Computed values

At the r²SCAN level, Ba2PdF6 in Cmce shows a maximum polar-mode LO frequency ω$_{LO}$ of 563 cm-1. At the HSE06 with spin–orbit coupling level, GaGeTe in R$\bar{3}$m, rhombohedral shows an intrinsic σ/τ along the a axis at 600 K of 0.0021 ×10¹⁸ per Ω m s, an intrinsic σ/τ along the a axis at 900 K of 0.052 ×10¹⁸ per Ω m s, an undoped conductivity σ along lattice vector c divided by scattering time τ at 600 K of 0.0043 ×10¹⁸ per Ω m s and an undoped conductivity σ along lattice vector c divided by scattering time τ at 900 K of 0.096 ×10¹⁸ per Ω m s. At the r²SCAN level, MgSn$_{2}$O$_{3}$ in Pnma, orthorhombic (at a temperature of 300 K) shows a third- to second-order force ratio F$_{3}$/F$_{2}$ in percent at classical thermal displacements of 18, a four-phonon percentage of the total scattering rate of heat-carrying phonons of 10 and a coherences' conductivity κ$_{C}$ as a percentage of total lattice thermal conductivity of 9. At the r²SCAN+U level, NiCoGeO$_{4}$ in Imma, orthorhombic shows an rms vibrational amplitude of nickel along a single axis at T = 298 K of 0.064 angstrom, an rms vibrational amplitude of cobalt along a single axis at T = 298 K of 0.066 angstrom, an rms vibrational amplitude of germanium along a single axis at T = 298 K of 0.056 angstrom and an rms vibrational amplitude of oxygen along a single axis at T = 298 K of 0.070 angstrom.